Computed values

monoclinic Cs2RbVO4 (P21/m); r²SCAN; electron density of states mass 2.1 m_e; effective density of conduction states at 300 K 7.9e+19 per cm³; distance to the next conduction band 0.00 eV; hole mass 28 m_e; hole density of states mass 24 m_e; effective density of valence states at 300 K 2.9e+21 per cm³
Li5AgS3 (C2/c); r²SCAN; electron density of states mass 0.35 m_e; effective density of conduction states at 300 K 5.3e+18 per cm³; distance to the next conduction band 0.38 eV; hole mass 0.92 m_e; hole density of states mass 1.7 m_e; effective density of valence states at 300 K 5.5e+19 per cm³